5-layer stack of WS2 in AbA BcB AbA BaB CbC stacking, sites lettered from the bottom, anions in capitals; r2SCAN+rVV10 (remark: not checked against measurements); avg. ESP at layer 5 atoms minus avg. ESP at layer 4 atoms (bottom-up numbering): 46.9 mV; areal density of electrons transferred upward from layer 4 to layer 5: -1.65 ×10¹² cm⁻²
a 5-layer stack of WSe2 in AbA BcB AbA CaC AcA stacking, sites lettered from the bottom, anions in capitals; r2SCAN+rVV10 (remark: not checked against measurements); avg. ESP at layer 5 atoms minus avg. ESP at layer 4 atoms (bottom-up numbering): -6.8 mV; areal density of electrons transferred upward from layer 4 to layer 5: 0.11 ×10¹² cm⁻²